Formula	Space group	Functional	Remark	Result
sodium rhodium uranium sulfide Na₂Rh₂US₆	C2/m	DFT-r2SCAN	-	magnetic moment 0.00 μB per atom
Mn2RuGe	F-43m	DFT-r2SCAN	-	d(log moment)/d(log volume) 0.97; modulus of hydrostatic compression 148 GPa
vanadium molybdenum boride VMoB₃	Cmcm	DFT-r2SCAN	-	reflectance at 450 nm 46 %; reflectance at 550 nm 55 %; reflectance at 633 nm 61 %; reflectance at 650 nm 62 %
intermetallic CaLaPd₂Zn₂	P3̄m1	DFT-r2SCAN	elastically unstable	single-crystal elastic constant C11 98.8 GPa; single-crystal elastic constant C12 98.2 GPa; single-crystal elastic constant C13 45.3 GPa; single-crystal elastic constant C33 54.4 GPa; single-crystal elastic constant C44 17.4 GPa; single-crystal elastic constant C14 -4.0 GPa
Y2RuAl	P4/mmm	DFT-r2SCAN	-	formation enthalpy -0.42 eV atom⁻¹
hafnium iron phosphide Hf₂FeP₂	P6₃/mmc	DFT-HSE06	-	computed E_gap 0.00 eV
intermetallic Sr₅Ag₂Ga₂	Cmce	DFT-r2SCAN	-	average net Bader charge per Sr atom 1.27 e; average net Bader charge per Ag atom -1.52 e; average net Bader charge per Ga atom -1.66 e
Ag1 Br4 I2	P1	r2SCAN+rVV10	-	4d orbital population per Ag atom (occupied states) 9.7; normalized first moment of the occupied Ag 4d projected density of states about E_F -3.59 eV; 5p orbital population per I atom (occupied states) 4.8; normalized first moment of the occupied I 5p projected density of states about E_F -2.39 eV; 4p orbital population per Br atom (occupied states) 5.3; normalized first moment of the occupied Br 4p projected density of states about E_F -2.41 eV
cesium sodium zirconium sulfide CsNaZrS₃	Cmcm	r2SCAN+rVV10 shifted to the HSE06 gap	-	a-axis refractive index at 589 nm 2.20; n_b(589 nm) 2.23; refractive index for 589 nm light polarised parallel to the c-axis 2.38
intermetallic MgAg₂Au₂Ga	Pmc2₁	DFT-r2SCAN	-	unscreened free-carrier plasma energy ħω_p 6.46 eV; minimum unscreened plasma energy over polarizations 5.85 eV; LSPR quality factor −ε′/ε″ (λ = 633 nm) 1.5; solar absorptance α_s (opaque) 20 %; luminous transmittance T_lum for a 10 nm thin film 29 %; hyperbolic window width 0.00 eV
thallium strontium bromide Tl₂SrBr₄	C2/m	DFT-HSE06	-	computed smallest direct band-gap energy E_g,dir 3.99 eV; computed energy gap including spin-orbit interaction 3.74 eV; computed lowest direct energy gap with spin–orbit effects 3.74 eV
cesium cerium chloride Cs₂CeCl₈	C2/m	r2SCAN+rVV10	-	average volume per atom 34.4 Å³/atom